First-principles data

According to PBEsol, Hg2SSe [P1] has a volume per atom of 27.2 Å3/atom.

At the LDA level, W2Mo2S3Se5 [P3m1] (at 4 GPa) shows a volume per atom of 17.6 Å3/atom.

According to rev-vdW-DF2, MoPtSeTe3 [P3m1] has a volume per atom of 24.3 Å3/atom.

According to PBE, NbSi4VZr2 [Pmmm] has a volume per atom of 16.2 Å3/atom.

According to PBEsol, ordered Ni2Sn0.5Si0.5 [P-6m2] has a volume per atom of 12.1 Å3/atom.

According to MACE-MPA-0 (machine-learned potential), Ag4CuNiSn2 [Pm] (-3.6% biaxial strain parallel to (001)) has a volume per atom of 17.4 Å3/atom.

According to Stillinger-Weber (force field), CdZn3S2Se2 [R3m] has a volume per atom of 22.5 Å3/atom.

At the PBE level, Fe11Ni [P-6m2] (remark: doubtful) shows a volume per atom of 10.4 Å3/atom.

At the PBE level, BaBi2Ru2 [I4/mmm] shows a volume per atom of 26.6 Å3/atom.

According to PET-MAD-S 1.6 (machine-learned potential), ordered Ta0.5Nb0.5N [P-62m] has a volume per atom of 10.8 Å3/atom.

According to r2SCAN, ordered ZnS0.5Se0.5 [P3m1] (+0.8% biaxial strain parallel to (0001)) has a volume per atom of 21.4 Å3/atom.

According to RPBE, AlAu3GaLa [P2/m] has a volume per atom of 21.0 Å3/atom.